Computed values

Q: What does r2SCAN give for C1 Hf1 N3 Sc2 Ta1 (P4mm, tetragonal)?
A: The bulk modulus B is 259 GPa.

Q: What does r2SCAN give for Ni2PtSn4 (R-3m)?
A: The bulk modulus B is 116 GPa.

Task: estimate the r2SCAN result for As1 Ba1 Cs4 O12 Sb3 Sr3 (P3, trigonal).
Answer: bulk modulus B 33 GPa

Task: estimate the r2SCAN result for As1 Sc2 Se1 (P4/mmm, tetragonal).
Answer: bulk modulus B 91 GPa